single Ga adatom on a free-standing h-BN monolayer containing a single B vacancy, adsorbed state, 71-atom supercell of the sheet | HSE06+rVV10 on r²SCAN+rVV10 geometries | HOMO energy referenced to vacuum at the atom-bearing face: -6.43 eV | energy of the lowest unoccupied state referenced to the atom-side vacuum level: -1.49 eV
zinc-blende Si0.5Ge0.5, Mn_i, ordered alloy, total magnetic moment 5 μB for q = +2 and 4 μB for q = +1 | r²SCAN (remark: this method missed its lab check) | double donor level (2+/+) above Ev: 0.05 eV | double donor level (2+/+) below Ec: 0.72 eV
adsorbate-free Mo(110), Si atom (in C3H9Si; bonded to 3 C, and to 3 Mo of the surface) of the adsorbed product of the step SiHMe3 → SiMe3* + H*, at a coverage of 0.89/nm² | PBEsol ΔSCF on r²SCAN+rVV10 geometries (remark: not checked against measurements; the product may have lower forms) | core-level Si 2p3/2 binding-energy shift (relative to Si bonded to H and 3 C in gaseous SiHMe3, after adding the adsorbate-free surface's work function): -1.38 eV
Σ19 (532)[-111] symmetric tilt grain boundary in bcc Ta | r²SCAN (remark: this method missed its lab check; may depend on the cell's size) | interfacial energy of the grain boundary: 1.001 J/m2 | excess volume per area, ΔV/A: 0.07 Å
amorphous Ga2O3, O atom (neighbours Ga at 1.84 Å (which has 4 O), Ga at 1.88 Å (4 O), Ga at 1.95 Å (5 O); 2.58 Å from the defect) at interstitial H (charge -1; as H on metal; nearest metals Ga at 1.6 Å, Ga at 2.5 Å, Ga at 2.6 Å, Ga at 2.8 Å and Ga at 3.7 Å) | HSE06 ΔSCF on r²SCAN geometries (remark: not checked against measurements; a learned potential made the glass; usually not the lowest form at this charge; includes a lasting rearrangement of the glass; without the cell's charged background, about 0.2 eV higher per unit of positive charge) | EB(O 1s) − ⟨EB(O 1s, defect-free film)⟩: 0.14 eV
CuAl2 intermetallic (I4/mcm), Cl hopping between interstitial positions | r²SCAN+rVV10 on rescaled r²SCAN geometries (remark: not checked against measurements) | [001] migration barrier ΔE_mig without zero-point vibrational energy (ZPVE): 1.13 eV | migration energy Em along [001] including r2SCAN ZPE: 1.12 eV
the reaction Al(C2H5)* → Al* + C2H5* on Al/Co-terminated CoAl(110) | r²SCAN+rVV10//rev-vdW-DF2 (remark: the same calculation in rev-vdW-DF2 missed its lab check; the slab's lower magnetic state isn't used) | ETS − EIS, with the adsorbed reactant as initial state: 1.35 eV
N on O's site in amorphous In-Ga-Zn oxide (In:Ga:Zn = 10:1:1), mean over 3 sites with 3 In around the replaced O | HSE06 (remark: a learned potential made the glass; not checked against measurements, and a related check on crystals missed) | transition level (+/-) above Ev: 1.76 eV
HfO2 (hafnium oxide) (Pca2_1), B_O, substitutional site 4a, first coordination shell 3 × Hf and 1 × O, average site-to-neighbour distance 2.21 Å | r²SCAN with HSE06 band edges (remark: a charge may not be stable; the host's gap may be too narrow) | double donor level (2+/+) above Ev: 3.87 eV | double donor level (2+/+) below Ec: 2.21 eV | donor level (+/0) above Ev: 3.93 eV | donor level (+/0) below Ec: 2.16 eV
wurtzite AlN with Mg on 12.5% of the cation sites and W on 4.17% of the cation sites, stress-free, one quasi-random Al40Mg6W2N48 cell, single domain | LDA (remark: not checked against measurements) | stiffness coefficient C11: 346 GPa | stiffness coefficient C12: 138 GPa | stiffness coefficient C13: 115 GPa | stiffness coefficient C33: 276 GPa | stiffness coefficient C44: 103 GPa
gas-phase dissociative ionization e⁻ + BMe2Br → BMeBr + CH3⁺ + 2 e⁻ | ωB97M-V//ωB97X-D3(BJ) (remark: not checked against measurements) | thermodynamic threshold (T = 0 K): 14.29 eV
sigma-3 [1-10] tilt boundary joining the (774) plane of one bcc W grain to the (558) plane of the other | r²SCAN | nearest-neighbor W-W distance (shortest): 2.49 Å